compound; space group; functional; result
LuIrP; Pnma; DFT-r2SCAN; "solar absorptance α_s (flat surface) 55 %; negative of the ratio of the real to the imaginary part of the permittivity at 633 nm 0.00; reflectance at 633 nm 47 %; visible light transmittance of a film 10 nm thick 29 %; reflectance difference between polarizations at 633 nm 3 points"
AlSrSi; P-6m2; DFT-r2SCAN; "solar absorptance α_s (flat surface) 58 %; negative of the ratio of the real to the imaginary part of the permittivity at 555 nm 0.00; reflectance at 555 nm 38 %; visible light transmittance of a film 10 nm thick 42 %; reflectance difference between polarizations at 555 nm 1 points; ω_p,mid/ω_p,max (principal values) 1"
InAu2Li; Fm-3m; DFT-r2SCAN; "solar absorptance α_s (flat surface) 19 %; negative of the ratio of the real to the imaginary part of the permittivity at 633 nm 1.09; reflectance at 633 nm 74 %; visible light transmittance of a film 10 nm thick 22 %; reflectance difference between polarizations at 633 nm 0 points; ω_p,mid/ω_p,max (principal values) 1"
Ta2LuB6; P6/mmm; DFT-r2SCAN; "solar absorptance α_s (flat surface) 39 %; negative of the ratio of the real to the imaginary part of the permittivity at 633 nm 0.08; reflectance at 633 nm 54 %"
WMgB4; Cmmm; DFT-r2SCAN; "solar absorptance α_s (flat surface) 56 %; negative of the ratio of the real to the imaginary part of the permittivity at 633 nm 0.00; reflectance at 633 nm 45 %; visible light transmittance of a film 10 nm thick 26 %"
GeSb; Fm-3m; DFT-r2SCAN; "solar absorptance α_s (flat surface) 9 %; negative of the ratio of the real to the imaginary part of the permittivity at 633 nm 3.13; reflectance at 633 nm 91 %; visible light transmittance of a film 10 nm thick 15 %"
In2NiCa; Cmcm; DFT-r2SCAN; "solar absorptance α_s (flat surface) 41 %; negative of the ratio of the real to the imaginary part of the permittivity at 633 nm 0.00; reflectance at 633 nm 49 %"
Pb3Hg3Ba; R3m; DFT-r2SCAN; "solar absorptance α_s (flat surface) 33 %; negative of the ratio of the real to the imaginary part of the permittivity at 633 nm 0.49; reflectance at 633 nm 69 %; visible light transmittance of a film 10 nm thick 18 %; reflectance difference between polarizations at 633 nm 3 points"
Sn2In2Mg; C2/m; DFT-r2SCAN; "solar absorptance α_s (flat surface) 15 %; negative of the ratio of the real to the imaginary part of the permittivity at 532 nm 1.89; reflectance at 532 nm 86 %; visible light transmittance of a film 10 nm thick 11 %"
GaInMg5; P4/mmm; DFT-r2SCAN; "solar absorptance α_s (flat surface) 32 %; negative of the ratio of the real to the imaginary part of the permittivity at 250 nm 3.40; reflectance at 250 nm 82 %; visible light transmittance of a film 10 nm thick 9 %; reflectance difference between polarizations at 250 nm 1 points; ω_p,mid/ω_p,max (principal values) 1"
PdBaGe3; I4mm; DFT-r2SCAN; "solar absorptance α_s (flat surface) 42 %; negative of the ratio of the real to the imaginary part of the permittivity at 633 nm 0.00; reflectance at 633 nm 49 %; visible light transmittance of a film 10 nm thick 27 %; reflectance difference between polarizations at 633 nm 13 points; mean interband contribution to Im ε between 800 and 2500 nm 27.5"
ThBiTe; P4/nmm; DFT-r2SCAN; "solar absorptance α_s (flat surface) 52 %; negative of the ratio of the real to the imaginary part of the permittivity at 633 nm 0.00; reflectance at 633 nm 35 %; visible light transmittance of a film 10 nm thick 38 %"
Al2Pt2Y; P4/nmm; DFT-r2SCAN; "solar absorptance α_s (flat surface) 37 %; negative of the ratio of the real to the imaginary part of the permittivity at 633 nm 0.65; reflectance at 633 nm 63 %; visible light transmittance of a film 10 nm thick 36 %"
trigonal BaSi2; -; DFT-r2SCAN; "solar absorptance α_s (flat surface) 58 %; negative of the ratio of the real to the imaginary part of the permittivity at 555 nm 0.00; reflectance at 555 nm 40 %; visible light transmittance of a film 10 nm thick 34 %; reflectance difference between polarizations at 555 nm 3 points; ω_p,mid/ω_p,max (principal values) 1"
cubic Laves phase Al2Y; -; DFT-r2SCAN; "solar absorptance α_s (flat surface) 41 %; negative of the ratio of the real to the imaginary part of the permittivity at 633 nm 0.00; reflectance at 633 nm 62 %; visible light transmittance of a film 10 nm thick 14 %; reflectance difference between polarizations at 633 nm 0 points; mean interband contribution to Im ε between 800 and 2500 nm 29.8"
BePt; P213; DFT-r2SCAN; "solar absorptance α_s (flat surface) 38 %; negative of the ratio of the real to the imaginary part of the permittivity at 633 nm 0.32; reflectance at 633 nm 63 %; visible light transmittance of a film 10 nm thick 21 %; reflectance difference between polarizations at 633 nm 0 points; ω_p,mid/ω_p,max (principal values) 1"
Ag4Y3Si4; Immm; DFT-r2SCAN; "solar absorptance α_s (flat surface) 51 %; negative of the ratio of the real to the imaginary part of the permittivity at 300 nm 0.17; reflectance at 300 nm 47 %; visible light transmittance of a film 10 nm thick 24 %; reflectance difference between polarizations at 300 nm 3 points"
MoO2; Pbcn; DFT-r2SCAN; "solar absorptance α_s (flat surface) 62 %; visible light transmittance of a film 200 nm thick 0.0 %"
ThCTe; C2/m; DFT-r2SCAN; "solar absorptance α_s (flat surface) 65 %; negative of the ratio of the real to the imaginary part of the permittivity at 633 nm 0.00; reflectance at 633 nm 24 %; visible light transmittance of a film 10 nm thick 62 %"
GaMg3; I4/mmm; DFT-r2SCAN; "solar absorptance α_s (flat surface) 17 %; negative of the ratio of the real to the imaginary part of the permittivity at 250 nm 4.56; reflectance at 250 nm 86 %; visible light transmittance of a film 10 nm thick 16 %; reflectance difference between polarizations at 250 nm 1 points"
PbCdNa7; F222; DFT-r2SCAN; "solar absorptance α_s (flat surface) 25 %; negative of the ratio of the real to the imaginary part of the permittivity at 555 nm 1.80; reflectance at 555 nm 72 %; visible light transmittance of a film 10 nm thick 57 %; reflectance difference between polarizations at 555 nm 35 points; ω_p,mid/ω_p,max (principal values) 0.64"
GaPtNa; Pnma; DFT-r2SCAN; "solar absorptance α_s (flat surface) 35 %; negative of the ratio of the real to the imaginary part of the permittivity at 633 nm 0.64; reflectance at 633 nm 66 %; visible light transmittance of a 10 nm thick film 31 %"
Pd4Lu3Ca; Im-3m; DFT-r2SCAN; "solar absorptance α_s (flat surface) 32 %; negative of the ratio of the real to the imaginary part of the permittivity at 633 nm 1.55; reflectance at 633 nm 73 %; visible light transmittance of a film 10 nm thick 56 %; reflectance difference between polarizations at 633 nm 0 points; mean interband contribution to Im ε between 800 and 2500 nm 14.4"
Bi2Cd4RbAs; R-3m; r2SCAN+rVV10; "solar absorptance α_s (flat surface) 62 %; negative of the ratio of the real to the imaginary part of the permittivity at 555 nm 0.00; reflectance at 555 nm 41 %; visible light transmittance of a film 10 nm thick 32 %; reflectance difference between polarizations at 555 nm 4 points; ω_p,mid/ω_p,max (principal values) 1"
Pt2Hf; I4/mmm; DFT-r2SCAN; "solar absorptance α_s (flat surface) 51 %; negative of the ratio of the real to the imaginary part of the permittivity at 450 nm 0.00; reflectance at 450 nm 40 %; reflectance difference between polarizations at 450 nm 4 points"
In6Pt2Pd; P-3m1; DFT-r2SCAN; "solar absorptance α_s (flat surface) 24 %; negative of the ratio of the real to the imaginary part of the permittivity at 633 nm 1.82; reflectance at 633 nm 77 %; visible light transmittance of a film 10 nm thick 48 %; reflectance difference between polarizations at 633 nm 0 points; ω_p,mid/ω_p,max (principal values) 1"
Ba3NaN; P63/mmc; r2SCAN+rVV10; "solar absorptance α_s (flat surface) 55 %; negative of the ratio of the real to the imaginary part of the permittivity at 633 nm 0.42; reflectance at 633 nm 41 %"
Cu2NaS2; P-3m1; r2SCAN+rVV10; "solar absorptance α_s (flat surface) 59 %; negative of the ratio of the real to the imaginary part of the permittivity at 1064 nm 2.22; reflectance at 1064 nm 68 %; visible light transmittance of a film 10 nm thick 85 %; reflectance difference between polarizations at 1064 nm 41 points; ω_p,mid/ω_p,max (principal values) 1"
InPt2Se3; P-3m1; r2SCAN+rVV10; "solar absorptance α_s (flat surface) 48 %; negative of the ratio of the real to the imaginary part of the permittivity at 633 nm 0.00; reflectance at 633 nm 45 %"
YSrB4; P6/mmm; DFT-r2SCAN; "solar absorptance α_s (flat surface) 58 %; negative of the ratio of the real to the imaginary part of the permittivity at 532 nm 0.00; reflectance at 532 nm 34 %; visible light transmittance of a film 10 nm thick 49 %; reflectance difference between polarizations at 532 nm 5 points"
NbGeSb; P4/nmm; DFT-r2SCAN; "solar absorptance α_s (flat surface) 51 %; negative of the ratio of the real to the imaginary part of the permittivity at 532 nm 0.00; reflectance at 532 nm 51 %; visible light transmittance of a film 10 nm thick 18 %; reflectance difference between polarizations at 532 nm 4 points"
CaAs; P63/mmc; r2SCAN+rVV10; "solar absorptance α_s (flat surface) 57 %; negative of the ratio of the real to the imaginary part of the permittivity at 633 nm 0.00; reflectance at 633 nm 46 %; visible light transmittance of a film 10 nm thick 76 %; reflectance difference between polarizations at 633 nm 71 points"